CoO(iPr-amd) adsorbed on Co(0001) (iPr-amd: N,N'-diisopropylacetamidinate) was studied in rev-vdW-DF2, where its shortest adsorbate-surface Co-Co bond length equals 2.24 Å, its nearest surface Co distance from adsorbate N equals 2.02 Å, its nearest surface Co distance from adsorbate O equals 1.92 Å, its longest C-C bond length in the adsorbate equals 1.53 Å, its longest C–N bond in the adsorbed species equals 1.51 Å and its r(Co–N) within the adsorbate equals 1.92 Å.